First-principles data

r2SCAN predicts that Hf2N2Se (No. 71) has a density-of-states mass of conduction electrons of 1.3 m0, an electron effective density of states (Nc) at 300 K of 3.5e+19 cm^-3, a CB1–CB2 separation of 0.56 eV, a hole effective mass mp* of 0.51 m0, a density of states effective mass of holes of 0.81 m0 and a valence band effective density of states Nv at 300 K of 1.8e+19 cm^-3.